Calculated properties

crystal & system & functional & remark & work function [eV] \\
\hline
MnSeTe & 2D sheet, bilayer, 0° twist, Se atop Se & rVV10 & doubtful & 4.67 \\
Ni2AsSe2 & sheet, two layers, turned 180°, Se over Se & DFT-r2SCAN & - & 5.36 \\
InGaSSe2 & 2D sheet, bilayer, parallel stacking, Se over In & r2SCAN-L & doubtful: the k-mesh, or the interpolation on it, may be too coarse & 3.98 \\
Ni3GaTe2 & sheet, two layers, turned 180°, Te over Te & DFT (LDA) & - & 4.51 \\